{"formula": "2-atom Bi cluster on Si(100)-(2×1):H with one H on each dimer atom", "case": "most stable configuration found, no reaction with the surface", "xc": "r2SCAN+rVV10", "remark": "this method missed its lab check", "binding energy per atom against free atoms (positive if bound) [eV]": 1.27}
{"formula": "4-atom Ni cluster supported on α-cristobalite SiO2(101) with a single-silanol density of 4.9 nm⁻²", "case": "most stable configuration found, no reaction with the surface", "xc": "rev-vdW-DF2", "remark": "the same calculation in r2SCAN+rVV10 missed its lab check; may include a change of the surface itself; rests on an intact structure that is metastable against reacting with the surface; the program warned about an electronic state; a cluster changed between flat and heaped in this method; the flat form isn't level", "binding energy per atom against free atoms (positive if bound) [eV]": 2.58}